| Compound | Symmetry | System | Theory | Remark | Result |
|---|---|---|---|---|---|
| 6-cation-layer rutile (P42/mnm) TiO$_{2}$(101) slab in vacuum | - | at +2% biaxial strain, bare | LDA on r2SCAN+rVV10 geometries | not checked against measurements | γ$_{surf}$ (mean of both faces, relative to the equally strained crystal) 1.30 J/m²; absolute difference in E$_{vac}$ between the top and bottom surfaces 0.01 eV |
| TiSi (011) | Pnma | outer planes as cut: Si2/Ti2/Ti2/Si2 at depths of 0.0/0.8/1.5/2.3 Å, axes: 6.5 × 3.6 × 5.0 Å | rev-vdW-DF2 | not checked against measurements | γ$_{surf}$ 2.32 J/m² |
| a free-standing (101) film of 8 cation layers cut from non-polar orthorhombic (Pbcn) ZrO2 | - | indexed on a 5.0 × 5.6 × 5.2 Å cell, with 2 H2O taken up on each face per 41 Å² cell | one-shot HSE06 on r2SCAN+rVV10 orbitals and geometries | the same calculation in r2SCAN+rVV10 missed its lab check; the Pbcn crystal isn't quite a minimum; it may have no barrier to the lower form; only metastable | γ$_{surf}$ (mean of both faces, relative to the crystal and free H2O at 0 K) 0.26 J/m² |
| unsupported (001) nanosheet comprising 3 cationic layers of orthorhombic Pca21-HfO$_{2}$ | - | polar axis c, 1×2 cell, with 1 × (O²⁻ added on the positive face and O²⁻ taken off on the negative face) per 52 Å² cell | one-shot HSE06 on r2SCAN+rVV10 orbitals and geometries | not checked against measurements; it may have no barrier to the lower form; only metastable | γ$_{surf}$ (mean of both faces) 1.95 J/m²; E$_{rel}$ (reference: bulk monoclinic P21/c) 1132.7 meV per cation; total-energy difference from the pristine slab per charge pair introduced at the surfaces (negative = stabilizing) -2.159 eV; ionisation energy minus that of the adsorbate-free film (taken from the bulk valence band edge, mean of both sides) 0.60 eV |